Calculated properties

Pd2AuZn [P4/mmm] | r2SCAN meta-GGA | density of states N(E) averaged over approximately EF ± 0.4 eV: 0.251 states/eV per atom
rhombohedral copper indium telluride (CuInTe2) [R3m, #160] | r2SCAN meta-GGA | density of states N(E) averaged over approximately EF ± 0.4 eV: 0.126 states/eV per atom
orthorhombic intermetallic MgPd2Au5 [Pbam, #55], zinc at the gold position (site 3 of 3), 1/20 substitution | HSE06 hybrid DFT | density of states N(E) averaged over approximately EF ± 0.4 eV: 0.210 states/eV per atom
monoclinic intermetallic Ru2Co3Ni2 [Cm, #8], neutral cobalt-on-nickel antisite defect (next to 6 Co, 2 Ni and 4 Ru), calculated in a cell of 28 atoms | HISS (remark: doubtful: the cells may be in different spin or electronic states, so their differences needn't come from the stated change) | density of states N(E) averaged over approximately EF ± 0.4 eV: 0.308 states/eV per atom | spin polarisation in the vicinity of the Fermi level: -27.54 % | net spin magnetization integrated over the cell: 46.03 Bohr magnetons | maximum local spin moment: 2.282 Bohr magnetons
Ni [Fm-3m] | DFT (PBEsol) | density of states N(E) averaged over approximately EF ± 0.4 eV: 1.506 states/eV per atom | spin polarisation in the vicinity of the Fermi level: -67.60 % | G_VRH: 108.0 GPa | Young's modulus (Voigt–Reuss–Hill average): 279.8 GPa | stiffness matrix element C11: 318.1 GPa | stiffness matrix element C12: 183.1 GPa [experiment: shear modulus = 80 GPa, Young's modulus = 207 GPa, C11 = 246.5 GPa (cubic, single crystal, 298 K), C12 = 150 GPa (fcc, single crystal)]
tetragonal intermetallic La2ScPt4Ga3 [P-4m2, #115], neutral gallium-on-platinum antisite defect (site 2 of 3), calculated in a cell of 30 atoms | r2SCAN+SOC | density of states N(E) averaged over approximately EF ± 0.4 eV: 0.616 states/eV per atom
rhombohedral AlCr3FeMgO8 [R3m, #160] | DFT (PBEsol) (remark: not the ground state) | density of states N(E) averaged over approximately EF ± 0.4 eV: 0.232 states/eV per atom | spin polarisation in the vicinity of the Fermi level: -77.47 % | maximum local spin moment: 3.317 Bohr magnetons
hexagonal Mo2CSi [P-6m2, #187], niobium at the molybdenum position, 1/18 substitution | HSEsol | density of states N(E) averaged over approximately EF ± 0.4 eV: 0.361 states/eV per atom